Calculated properties

[MACE-MPA-0 (machine-learned potential)] In2AlAs2Sb (P-3m1), -1.5% biaxial strain in the (0001) plane: volume = 23.2 Å³ per atom